DFT results

ordered WFe$_3$Si$_{0.5}$Ge$_{1.5}$ [I4mm], -1.2% biaxial strain in the (001) plane
functional: MVS
average DOS within approximately ±0.4 eV of the Fermi level: 0.658 states/eV per atom

Cs$_2$SnF$_2$Br$_4$ [C2/m]
functional: DFT (PBEsol)
remark: doubtful
hole effective mass (harmonic mean over directions): 1.170 m₀

Sc2IrNi2Pt [P1]
functional: HSE06 hybrid DFT
remark: doubtful: it includes the strain energy of another functional's geometry
E$_f$: -0.77 eV/atom

scandium(III) selenide (Sc$_2$Se$_3$) [Fddd], +2% biaxial strain in the (001) plane, other dimensions held
functional: HSE06 hybrid DFT
calculated smallest direct gap: 1.584 eV
strain-induced change in total energy: 6.610 meV per atom
average in-plane stress (σ$_{xx}$ + σ$_{yy}$)/2 (tensile > 0): 2.189 GPa
experiment: unstrained Sc2Se3 (Fddd): band gap = 2.13 eV

PbCdZnSe$_3$ [P3m1]
functional: PET-OMat-S (machine-learned potential)
volume per atom: 30.7 Å³/atom

LuNi$_3$Si$_2$ [P6/mmm], +1.5% biaxial strain in the (0001) plane
functional: r2SCAN meta-GGA
volume per atom: 13.6 Å³/atom

Nb$_5$Cr [Cmmm]
functional: r2SCAN meta-GGA
average DOS within approximately ±0.2 eV of the Fermi level: 1.205 states/eV per atom

Ni$_3$AuIn$_2$ [P6/mmm]
functional: r2SCAN meta-GGA
average DOS within approximately ±0.2 eV of the Fermi level: 0.730 states/eV per atom

Na3Mn2AsO6 [C2/m]
functional: SevenNet-0 (machine-learned potential)
bulk modulus K: 88 GPa

ilmenite-type ZnTiO3 [R-3], +3% biaxial strain in the (0001) plane
functional: HSE06 hybrid DFT
unit-cell parameter a: 5.225 angstrom
cell length c: 13.62 angstrom
density: 4.987 g/cm³
average nearest-neighbor distance ⟨d$_{NN}$⟩: 1.926 angstrom
shortest O–neighbor distance in the first coordination shell: 1.892 angstrom
maximum first-shell O–neighbour separation r$_{max}$: 2.292 angstrom
experiment: unstrained ZnTiO3 (R-3): density = 5.16 g/cm³; unstrained ZnTiO3 (ilmenite, R-3): a = 5.079, c = 13.927 Å

Fe$_2$Co$_7$Pt$_3$ [Cm], on the lattice of Fe2Co7Ni3
functional: r2SCAN meta-GGA
net magnetization: 1.58 Bohr magnetons per atom

LaMn$_2$ [Fd-3m]
functional: PBEsol+DMFT
remark: not the ground state
largest persistent d-electron local moment in the paramagnet: 3.557 μB
largest equal-time local magnetic moment of any d shell: 3.706 μB